r²SCAN gives W_Al at the Σ5 (210)[001] STGB in L1₂ Al3Sc (replacing aluminum 1.3 Å from the grain-boundary plane, one solute atom for every 1.12 nm²) (remark: not checked against measurements) an energy of the segregated solute minus that of the solute on a substitutional site in bulk Al3Sc of 0.29 eV. rev-vdW-DF2 gives CCHCHCHCHC_ads on rhodium (111) a net charge of the adsorbed species by Bader analysis of -0.63 e, a ΔWF on adsorption, 1.01 nm² per adsorbate of -0.77 eV and an ω_max of the adsorbate (harmonic) of 3038 cm-1. optB88-vdW//rev-vdW-DF2 gives SiBr3I* on tetragonal MoSi2(110) (Mo/Si termination) (remark: the same calculation in rev-vdW-DF2 missed its lab check) a surface binding energy of the adsorbate, Eb (negative if bound) of -2.78 eV and a formation energy referenced to gas-phase HBr, SiH4, HI and H2 of -5.78 eV. a collision-limit estimate on ωB97M-V//PBE0-D3(BJ) gives the gas-phase reaction In(tBu)Cl2 → InCl2 + tBu (remark: not checked against measurements) a log10 k∞ (s⁻¹), upper bound, 200 °C of -4.8, a log10 k∞ (s⁻¹), upper bound, 300 °C of -0.6 and a log10 k∞ (s⁻¹), upper bound, 400 °C of 2.4. HSE06 gives H_i–H_i in monoclinic ZrO2 (P21/c, No. 14) (charge -1, spin 1/2, about C1 symmetry, nucleus: Zr with 7 O at 2.05 to 2.28 Å, 5.72 Å from the atom with the most spin) (remark: this charge is never the stable one) a Voronoi spin population of the atom of 0.005 electrons, a s contribution to the site's PAW-sphere spin magnetisation of 0.001 electrons and a d-projected spin magnetization within the atom's PAW sphere of 0.004 electrons. r²SCAN+rVV10 predicts that a MoS2/α-In2Se3 heterostructure (monolayer on polar monolayer) (√7×√7 on 2×2 cells, rotated by 19°, the polar layer strained to fit, the polar layer's dipole away from MoS2, which lies on its sixfold side) (remark: not checked against measurements) has a valence band maximum relative to the vacuum above (at 0.31 of the way from Γ to K in the supercell's folded zone) of -6.152 eV, a fraction of the VBM state localized on layer 1 from the bottom of 12 %, a fraction of the VBM state localized on layer 2 from the bottom of 88 %, a CBM at Γ of the folded supercell Brillouin zone, referenced to the top vacuum level of -5.702 eV, a CBM weight on layer 1 from the bottom of 82 % and a CBM weight on layer 2 from the bottom of 18 %. optB86b-vdW on r²SCAN geometries predicts that the Mo_Ti defect in Ti2N (P42/mnm, No. 136) (remark: not checked against measurements) has a solution energy of Mo relative to bulk Mo and bulk Ti of 1.26 eV. RPBE//rev-vdW-DF2 gives Al(acac)(CH3) adsorbed on Cu(111) (acac: acetylacetonate) (remark: the same calculation in rev-vdW-DF2 missed its lab check) a ΔEf [Al(s), CH4(g), H2O(g), H2(g) reference] of 5.25 eV. rev-vdW-DF2 gives an adsorbed 1,5-COD layer on Pt(111) (1.29 nm² cell, cod: 1,5-cyclooctadiene) a work function at a coverage of 0.8 per nm² of 4.77 eV, a mean atoms-in-molecules (Bader) net charge per adsorbate at 0.8 per square nanometre of 0.17 e, a work function at a coverage of 1.6 per nm² of 4.17 eV, a mean atoms-in-molecules (Bader) net charge per adsorbate at 1.6 per square nanometre of 0.04 e, a work function at a coverage of 2.3 per nm² of 4.08 eV and a mean atoms-in-molecules (Bader) net charge per adsorbate at 2.3 per square nanometre of -0.01 e. ωB97M(2) with measured sublimation enthalpies predicts that the reaction Mo(N(CH3)2)4(g) → Mo(s) + 2 HN(CH3)2(g) + 2 CH3NCH2(g) (remark: the same calculation in ωB97M-V missed its lab check) has a change in enthalpy on reaction, ΔH, at 298 K of 0.18 eV. LDA on r²SCAN+rVV10 geometries gives the 180° domain wall parallel to (10-10) in InN (wurtzite, P6_3mc) (IDB* zigzag inversion domain boundary, +4% biaxial strain perpendicular to the c axis) (remark: not checked against measurements; one structure has almost no gap) a domain wall energy of 173.4 mJ/m² and a domain-wall sideways-motion barrier per unit area (entire wall advancing one step) of 224.9 mJ/m². r²SCAN-D4/SMD//B3LYP-D4 predicts that the GeH2(OH)-SGeH3 + Br2 reaction in water (Ge–S bond oxidation, cluster model of GeS2) (3 additional explicit water molecules, 1 M etchant, stepwise oxidation) (remark: this method missed its lab check) has a free energy of the pre-reaction complex with respect to the isolated reactants at 25 °C of 28.2 kJ/mol, a Gibbs free energy of the first intermediate (bond intact) relative to the separated reactants at 25 °C of -14.2 kJ/mol, a Gibbs free energy of the second intermediate (bond cleaved, new group on the central atom) relative to the separated reactants at 25 °C of -36.4 kJ/mol, a G(Int3) − G(separated reactants) at 25 °C (Int3: bond cleaved, new group on the centre) of -38.3 kJ/mol and a ΔG(separated reactants → product complex) at 25 °C of -50.5 kJ/mol. PBE0-D3(BJ) predicts that the gas-phase reaction TeMe(tBu) → TeMe + tBu (remark: spin-orbit coupling is treated only roughly) has a BDE_298 of 185.6 kJ/mol and a molar reaction entropy Δ_rS_m at 298 K and 1 bar of 182 J/(mol K). PBE0-D3(BJ) gives the gas-phase reaction BMe2(dmae) → BMe2 + dmae (dmae: 2-dimethylaminoethoxo) (remark: not checked against measurements) a BDE_298 of 546.3 kJ/mol and a molar reaction entropy Δ_rS_m at 298 K and 1 bar of 235 J/(mol K). r²SCAN gives Si on O's site in Dy2O3 (Ia-3) (remark: this charge state isn't settled; may be far off, from a poor partition) a Q_Bader(Si), q = +6 of 3.29 e, a Q_Bader(Si), q = +5 of 3.28 e, a Q_Bader(Si), q = +4 of 1.86 e, a Q_Bader(Si), q = +3 of 1.83 e, a Q_Bader(Si), q = 0 of -0.74 e and a Q_Bader(Si), q = -2 of -1.77 e. rev-vdW-DF2 predicts that Ni(CH3N(CH2)CH2CH2N(CH3)CH3)Cl2(ads) on NiAl(110) (Al/Ni termination) (remark: this method missed its lab check; some starts fell apart, so it may be short-lived) has a formation energy w.r.t. Ni(s) + CH4(g) + NH3(g) + HCl(g) + H2(g) of 3.52 eV.